{"formula": "Be-Hf co-doped wurtzite AlN with 25% Be and 25% Hf on the cation sites", "case": "stress-free, one quasi-random Al24Be12Hf12N48 cell, single domain", "xc": "r²SCAN+rVV10", "clamped-ion e33 [C/m2]": -0.44, "relaxed-ion minus clamped-ion piezoelectric constant e33 [C/m2]": 3.27, "clamped-ion elastic constant C33 [GPa]": 421}
{"formula": "one extra Co atom in amorphous SiC:H containing 42% H", "case": "charge +1, Fermi level at mid-gap, mean over cells' lowest sites", "xc": "PBEsol on r²SCAN geometries", "remark": "not checked against measurements; the glass is a bond-switching model; this method may prefer other sites", "formation energy in the Co-rich limit (bulk Co reference) [eV]": 2.22, "solution energy relative to an isolated Co atom [eV]": -3.60}
{"formula": "alpha-quartz silica", "case": "Nb substituting for Si (NbSi), net spin 2 μB at charge -1 and 1 μB at charge -2", "xc": "DD-r²SCAN", "remark": "one vibration describes it poorly; such values missed their lab check", "Huang–Rhys factor on the q = -1 potential energy surface, starting from the q = -2 structure": 84, "accepting-mode phonon energy ħΩ for charge state -1, along the -1/-2 configuration coordinate [meV]": 46, "accepting-mode phonon energy ħΩ for charge state -2, along the -1/-2 configuration coordinate [meV]": 43, "free-to-bound emission linewidth at 0 K (hole capture in charge state -2) [eV]": 0.56}
{"formula": "clean TiN(100)", "case": "reaction benzotriazole → C6H5N3* (with its ring open), 1.16 nm² cell", "xc": "optB88-vdW//r²SCAN+rVV10", "remark": "not checked against measurements", "reaction energy to the adsorbed products, relative to the separated reactants [eV]": -2.00}
{"formula": "the reaction MoCl2* → MoCl* + Cl* on Si-terminated hexagonal MoSi2(10-11)", "xc": "harmonic transition-state theory on RPBE//rev-vdW-DF2", "remark": "the barrier may be too low, as DFT didn't follow the whole path; the barrier may be far too high, as the path may not begin at the reactant's lowest pose; the path may not begin at the reactant's pose", "common logarithm of the rate constant of the back reaction in s⁻¹ per site, at 300 °C and unit coverages": 5.6}
{"formula": "conversion of Ir(acac)(CO)2 to Ir(C2H5)(acac)I(CO)2 by vapor-phase oxidative addition of CH3CH2I", "case": "acac: acetylacetonate", "xc": "ωB97M-V//ωB97X-D3(BJ)", "Eckart tunneling correction factor for the highest transition state at 100 °C": 1.1, "Eckart tunneling correction factor for the highest transition state at 200 °C": 1.1, "Eckart tunneling correction factor for the highest transition state at 300 °C": 1.1, "Eckart tunneling correction factor for the highest transition state at 400 °C": 1}
{"formula": "the reaction CH3N(CH2)CH2CN(CH3)CH3* → CH3N(CH)CH2CN(CH3)CH3* + H* on Co(0001)", "xc": "r²SCAN+rVV10//rev-vdW-DF2", "remark": "the same calculation in rev-vdW-DF2 missed its lab check", "forward activation barrier from the adsorbed reactant [eV]": 0.49}
{"formula": "oxygen interstitial defect in amorphous In-Ga-Zn oxide of metal composition In:Ga:Zn = 3:1:1", "case": "charge -2, as an oxide ion, with O bonded to Ga at 1.83 Å, In at 2.11 Å, In at 2.22 Å, Zn at 2.41 Å", "xc": "DFT-r2SCAN", "remark": "a learned potential made the glass", "wavenumber of the highest harmonic normal mode of the defect in a frozen host [cm^-1]": 696, "Bader charge of that O [e]": -1.30}
{"formula": "rhodium thermal ALD on the Rh(211) surface by alternating Rh(acac)(CO)2 and H2 pulses", "case": "doses: 10 Pa for 2 s then 100 Pa for 10 s, with 5 s purges, acac: acetylacetonate", "xc": "a mean-field microkinetic model on optB88-vdW//rev-vdW-DF2 (worse than guessing on published processes)", "remark": "this model missed its lab check; every site acts as a step edge in the model; the precursor already loosens a ligand as it lands; the model has no sink for the precursor's carbon, so any that stays limits growth; saturation is unsure, as dense layers rebuild the surface", "lower limit of the ALD temperature window (scanned from 50 to 400 °C) [°C]": 125}
{"formula": "amorphous In-Ga-Zn oxide (In:Ga:Zn = 1:3:2)", "case": "O atom (bonded to 1 In and 3 Ga; 2.74 Å from the defect) at interstitial H (charge -1; as H on metal; nearest metals Ga at 1.6 Å, Zn at 1.8 Å, Ga at 3.0 Å, Ga at 3.3 Å and Zn at 3.4 Å)", "xc": "DFT-r2SCAN", "remark": "not checked against measurements; a learned potential made the glass; usually not the lowest form at this charge; without the cell's charged background, about 0.2 eV higher per unit of positive charge; with the core hole its sign may differ", "ΔEB(O 1s, initial state) with respect to the pristine-film O average [eV]": -0.04, "initial-state contribution to the O 1s binding energy shift, referenced to the same atom with no defect present [eV]": -0.30}
{"formula": "clean Ru(0001) surface", "case": "tetrakis(dimethylamido)hafnium adsorbed on a full inhibitor layer of hexanethiol (bound by HexSH → C6H13S* + ½ H2; 5.7 per nm²), 1.57 nm² cell, gas at 10 Pa", "xc": "transition-state theory on rev-vdW-DF2//r²SCAN+rVV10", "remark": "not checked against measurements; with estimated vibrations", "log10 θeq of the intact molecule at 250 °C, neglecting reactions": -12.1}
{"formula": "amorphous HfO2 with 6.7×10¹⁴ OH/cm²", "case": "butanethiol adsorbed, 1.19 nm² cell", "xc": "ωB97M-V//r²SCAN+rVV10", "remark": "not checked against measurements; one patch of a glass that a learned potential made", "non-dissociative adsorption energy (negative if bound) [eV]": -1.17}
{"formula": "neutral N atom interacting with a neutral Sr atom in vacuum", "case": "lowest electronic state found, relative to the separate atoms", "xc": "scalar-relativistic PBE0", "remark": "not checked against measurements", "interatomic potential at 0.15 Å [eV]": 8886.4, "interatomic potential at 0.2 Å [eV]": 5169.3, "interatomic potential at 0.25 Å [eV]": 3349.0, "interatomic potential at 0.3 Å [eV]": 2232.7, "interatomic potential at 0.35 Å [eV]": 1527.6, "interatomic potential at 0.4 Å [eV]": 1076.4}
{"formula": "copper", "sg": "Fm-3m, no. 225", "case": "F-H pair (F on Cu's site and interstitial H), 108-site supercell, 2.09 Å apart, sharing no host neighbours, H beside 3 Cu", "xc": "DFT-r2SCAN", "shortest H-Cu interatomic distance [Å]": 1.65}
{"formula": "amorphous multicomponent oxide with In, Ga and Zn cations in a mole ratio of 2:1:1", "case": "O atom (bonded to 1 In, 1 Ga and 1 Zn; to 2 In, 1 Ga and 1 Zn without the defect; 2.76 Å from the defect) at interstitial H (charge -1; as H on metal; nearest metals In at 1.8 Å, Zn at 2.0 Å, In at 2.8 Å, In at 2.9 Å and Ga at 2.9 Å)", "xc": "DFT-r2SCAN", "remark": "such values missed their lab check; a learned potential made the glass; usually not the lowest form at this charge", "C_Q (e²qQ/h) of ¹⁷O [MHz]": -4.16, "η (EFG)": 0.72}
{"formula": "a-Si4O5N2", "case": "reaction Si-N + H2O → Si-OH + H-N of one molecule with one Si-N bond, mean over 3 typical bonds", "xc": "r²SCAN on r²SCAN+rVV10 geometries", "remark": "barely checked against measurements; a learned potential made the glass; probably about 0.2 eV too low, to judge by coupled cluster on molecules; at some sites the attacked bond doesn't fully break; at some sites a higher saddle may lie on the way; at some sites it includes the molecule's move from another atom, where it may react more easily", "barrier height from the molecule's lowest-energy configuration adjacent to the bond [eV]": 1.92}
{"formula": "IGZO", "sg": "P2/m, no. 10", "case": "Sn–vacancy complex (SnIn–VGa), Ga and Zn ordered in rows, charge -1, spin 1/2, on the In site with 6 O at a mean 2.19 Å, about C1 symmetry, nucleus: Zn with 4 O at 1.94 to 2.00 Å, 1.97 Å from the atom with the most spin", "xc": "r²SCAN on HSE06 geometries", "remark": "the sign means little, as η is near 1", "⁶⁷Zn quadrupolar coupling constant CQ [MHz]": 10.5}
{"formula": "intact N2 molecule in the interstitial space of amorphous In–Ga–Zn oxide (In/Ga/Zn = 3/1/2)", "case": "Fermi level at the conduction band minimum, against N2 gas", "xc": "DFT-r2SCAN", "remark": "a learned potential made the glass; not checked against measurements; without dispersion", "σ(E_f) across void-adjacent sites for q = 0 [eV]": 0.67}
{"formula": "near-interface V_N, Si3N4 on the polar faces of Al0.25Ga0.75N", "case": "1.4 Å into the Al0.25Ga0.75N from interface 1, the metal face, (0001), of Al0.25Ga0.75N against Si3N4, total charge +1, reaction: the N vacancy + H2 → 2 H on its cations", "xc": "HISS", "remark": "one path at one site in one model; not checked against measurements", "reverse reaction barrier [eV]": 2.11}
{"formula": "amorphous multicomponent oxide with In, Ga and Zn cations in a mole ratio of 2:2:1", "case": "In atom (bonded to 6 O; 3.60 Å from the defect) at interstitial H (charge +1; as a hydroxyl; nearest metals In at 2.3 Å, In at 2.6 Å, In at 2.7 Å, In at 2.7 Å and Ga at 3.0 Å)", "xc": "LAK on r²SCAN geometries", "remark": "such values missed their lab check, which had only other elements; a learned potential made the glass; includes a lasting rearrangement of the glass", "nuclear quadrupole interaction constant C_Q(¹¹⁵In) [MHz]": -192}
{"formula": "fcc iridium", "sg": "Fm-3m, no. 225", "case": "diffusion of Ir-site Pd via Ir vacancies, path: the lowest for long-range travel", "xc": "DFT-r2SCAN", "remark": "the same calculation in PBEsol missed its lab check", "minimum eigenvalue of ΔPij = Pij(saddle) − ⟨Pij(ground state)⟩, averaged over orientations, P being the elastic dipole tensor (positive for expansion) [eV]": -1.4, "middle principal value of the elastic dipole difference between the transition state and the orientational average of the ground state, positive for expansion [eV]": 6.3, "highest principal value of the activation elastic dipole tensor (saddle point minus orientation-averaged ground state, positive for expansion) [eV]": 20.4}
{"formula": "B3 aluminum arsenide", "case": "Mo substituting for Al (MoAl), charge +1, 2 unpaired electrons, no free-carrier scattering, 1e20 defects/cm³, 300 K, relaxation-time approximation", "xc": "HSE06 (partly with r²SCAN force constants) + T-matrix and Boltzmann transport", "remark": "the same calculation in r2SCAN missed its lab check on dopants that give free carriers; the defect's scattering is probably a little low; leaves out scattering by the defect's spin or reorientation", "phonon frequency f_50 at 50% of the accumulated κph [THz]": 1.7, "phonon mean free path at 50% cumulative thermal conductivity [nm]": 220}
{"formula": "MgO", "sg": "Fm-3m", "case": "H on O's site", "xc": "DFT-HSE06", "H–Mg nearest-neighbour bond length for charge +1 [Å]": 2.20, "off-centre displacement of the H atom at charge +1 [Å]": 0.00}
{"formula": "H-covered Si0.5Ge0.5(100)-(2×1) in which both atoms of every dimer carry one H each", "case": "butanethiol adsorbed, 1.22 nm² cell", "xc": "ωB97M-V//r²SCAN+rVV10", "remark": "not checked against measurements; one random arrangement of the alloy", "non-dissociative adsorption energy (negative if bound) [eV]": -0.49}